formula; symmetry; case; functional; remark; result
CaTa2Sb2O11; #8; -; r²SCAN; -; Ca-site bond length averaged over the 6 nearest neighbours 2.425 Å
Ti3Pt2NiSi3; #156; -; PET-OMat-S (machine-learned potential); -; bulk modulus K 159 GPa
MgSn2Cl6; #12; -; r2SCAN+rVV10; -; effective mass of electrons 0.62 m_e
B2SbAs; Cm; -; HSE; -; "distance from arsenic to the closest atom in its first coordination shell 2.033 Å; first-shell As bond distance (max.) 2.164 Å"
V3Nb2Al; #123; -; GGA-PBEsol; without LO-TO splitting; ω_max(Γ) 339 cm-1
MgHgGe2P4; #82; uniaxial strain ε = +1.2% along [001]; GGA-PBEsol; -; "orientationally averaged effective hole mass (harmonic average) 0.240 m_e; median optical transition energy 3.406 eV; E_strained − E_unstrained 0.508 meV/atom; uniaxial stress (+ tensile, − compressive) 0.658 GPa"
Sc3PtNi2; P4/mmm; -; OFR2; -; formation enthalpy -0.74 eV per atom
Ru3PtAl4; #166; (0001)-plane biaxial strain: -0.75%; r²SCAN; -; "a-axis lattice constant 4.196 Å; lattice parameter c 20.85 Å; mass per unit volume 9.498 g/cm^3; mean NN distance 2.548 Å; distance from ruthenium to the closest atom in its first coordination shell 2.535 Å; first-shell Ru bond distance (max.) 3.013 Å"
Sr2ScAuO6; #225; at p = 3 GPa; HSE; -; calculated E_gap 3.39 eV
ScTa3B4; #25; -; MACE-MPA-0 (machine-learned potential); -; formation enthalpy -0.72 eV per atom
Ba2GaAl; R3m; -; HSE; -; calculated E_gap 0.00 eV
Co4Ga3Ge; #146; -; WC; -; magnetic moment per atom 0.24 μB per atom